Computed values

When a surface Si atom (bonded to 3 N, and to N of the adsorbate; 1.3 Å below the adsorbate-free surface's top heavy atom) beside intact adsorbed Ti(NMe2)4 on amorphous Si3N4 with 4.3 NH2 and 4.3 NH per nm² (coverage 0.86 per nm²) is calculated with PBEsol ΔSCF on r2SCAN+rVV10 geometries (remark: its lab check passed, but had no case like this; one small patch, and a learned potential made the glass; the surface is metastable, as it has a lower form; partly dissociated, with a bond stretched by over 18%; a bond of the surface opens), the core-level Si 2p3/2 binding energy (from the vacuum level of the adsorbate-free surface, calibrated to one measured line) is 105.78 eV and the core-level Si 2p3/2 binding-energy shift (relative to the substrate's own line) is 0.67 eV.